Computed values

formula; symmetry; system; theory; remark; result
Si; Fd-3m, no. 227; Mg_i at the interstitial-type Frank partial, Burgers vector 1/3⟨111⟩, line along ⟨110⟩, fault plane (111), core structure: 5/7 ring, with every atom fourfold, one defect per 15.4 Å of line; HSE06 on r²SCAN geometries; not checked against measurements; "ground-state charge of the core-segregated defect with EF at the middle of the band gap 0.00 e; thermodynamically stable defect charge state in bulk, midgap Fermi level 2 e; core-site defect level (+2/0) above bulk Ev 0.56 eV; charge transition level ε(+2/+1) in the bulk, relative to the VBM 0.92 eV"
an extra Sb atom in organosilicate glass (SiCOH) with CH2 as a quarter of its bridges; -; Fermi level at mid-gap; r2SCAN; "not checked against measurements; the glass is a bond-switching model"; minimum-energy charge state q 0.00 e
one excess Ir atom in hydrogenated a-SiCN at 39 at.% H; -; EF at midgap; DD-PBE0 on r²SCAN geometries; "not checked against measurements; the glass is a bond-switching model"; minimum-energy charge state q 0.00 e
single interstitial Al atom in a-SrTiO3; -; EF at midgap; r2SCAN; "not checked against measurements; a learned potential made the glass"; minimum-energy charge state q 3 e
an extra Mo atom in amorphous Ga2O3; -; Fermi level at mid-gap; DD-PBE0 on r²SCAN geometries; "not checked against measurements; a learned potential made the glass; a higher charge may be more stable"; minimum-energy charge state q 4 e
single interstitial Al atom in a-SiO2; -; EF at midgap; DD-PBE0 on r²SCAN geometries; "not checked against measurements; a learned potential made the glass"; minimum-energy charge state q 1 e
one excess Na atom in amorphous carbon hydrogenated to 36 at.% H; -; EF at midgap; DD-PBE0 on r²SCAN geometries; "not checked against measurements; the glass is a bond-switching model"; minimum-energy charge state q 1 e
an extra Cu atom in amorphous HfSiO4; -; Fermi level at mid-gap; PBEsol on r²SCAN geometries; "not checked against measurements; a learned potential made the glass"; minimum-energy charge state q 1 e